DFT results

OsTi5 in Cmmm, orthorhombic
functional: r²SCAN
shear modulus μ: 70 GPa
modulus of elasticity in tension: 182 GPa

Hf3Rh in I-42m
functional: r²SCAN
shear modulus μ: 25 GPa
modulus of elasticity in tension: 71 GPa

SnInTe3 in R-3, rhombohedral
functional: r2SCAN+rVV10
shear modulus μ: 13 GPa
modulus of elasticity in tension: 34 GPa

Nb3TiN4 in Pm-3m, cubic
functional: r²SCAN
shear modulus μ: 155 GPa
modulus of elasticity in tension: 400 GPa